{"formula": "WC", "sg": "P6̄m2", "case": "unsupported nanowire of diameter 1.09 nm with its axis along [21̄1̄0], made, 26 atoms per unit cell, composition W₁₃C₁₃, competing magnetic state with local moments up to 0.24 μ_B summing to 0.24 μ_B", "xc": "r2SCAN", "remark": "magnetic here, unlike the bulk, perhaps spuriously; functionals differ widely on its moments; its moments gain little, and may vanish with more k-points", "relative energy per 26-atom cell (above its spin state with moments of up to 0.22 μB that sum to 0.35 μB) [eV]": -0.001}